Simulation summary

We ran HSE06 on BiCuTe2 (R3m) and found that its volume is 30.3 Å³/atom.
When DyCu2BS4 (P3121) is calculated with r2SCAN (remark: 4f moments left out), the magnetic moment is 0.00 μB/atom.
We ran r2SCAN on Sc3InO6 (Ia-3) and found that its magnetic moment is 0.00 μB/atom.
When GaAl4Sb5 (Imm2) is calculated with r2SCAN+rVV10, the formation energy is -0.23 eV/atom.
When the (100) facet of rocksalt TaC (Fm-3m) is calculated with r2SCAN, the work function is 3.59 eV. In experiments on TaC (Fm-3m), the work function is 3.93 eV (298 K).
When the (0001) facet of Hf2BAs (P63/mmc) is calculated with r2SCAN, the surface energy is 2.12 J/m2.
When ordered Mg0.75Hg0.25Te (I-42m) is calculated with r2SCAN+rVV10, the formation energy is -0.80 eV/atom.
When Cs2HgCl4 (P21212) is calculated with DD-r2SCANH with spin-orbit coupling, the excess of the least direct gap over the band gap by DD-r2SCANH is 0.24 eV.
We ran r2SCAN+DMFT at 600 K with no U on the anions, paramagnetic, from the conductivity under 0.5 eV on NaRuO2 (C2/m) (double counting: following, bands: r2scan, kelvin: 600, wavelength: 633) and found that its plasma energy of the conductivity under 0.5 eV by DMFT is 1.71 eV.
We ran r2SCAN+rVV10 on ZrSnSi2Se6 (C2) and found that its density is 4.65 g/cm³, its energy above competing phases is 32 meV/atom and its cohesive energy is 4.29 eV/atom.
When ordered Cs0.5Li0.5BeI2Cl (P1) is calculated with r2SCAN+rVV10, the computed least direct gap is 4.61 eV.
We ran r2SCAN on CsZn2Bi2 (I4/mmm) and found that its volume is 32.4 Å³/atom.
We ran Meep, on r2SCAN with the gap of HSE06 on Bi2O2Se (I4/mmm) and found that its wire-grid extinction ratio at 365 nm is 27.9 dB and its wire-grid transmittance at 365 nm is 62 %.
When Ba3Yb2Co2N4 (Pccn) is calculated with HSE06, the computed band gap is 0.00 eV.
We ran r2SCAN on Mn2Fe3Ge3 (Cmcm) and found that its computed band gap is 0.00 eV.
We ran HSE06 on ZnPt2O5 (C2/m) and found that its formation energy is -0.72 eV/atom.